Simulation summary

A Zn atom (bonded to 4 O; to 5 O without the defect; 2.23 Å from the defect) at an O vacancy holding one H (charge +1; as H on metal; the missing O was bonded to 2 In, 1 Ga and 1 Zn; nearest metals Ga at 1.8 Å, Zn at 2.2 Å, In at 2.6 Å, In at 2.8 Å and Ga at 3.3 Å) in amorphous InGaZnO$_4$ generated with a cooling rate of 270 K/ps was studied in HSE06 on r2SCAN geometries (remark: such values missed their lab check; a learned potential made the glass), where its nuclear quadrupole coupling constant C_Q of ⁶⁷Zn equals 25.3 MHz.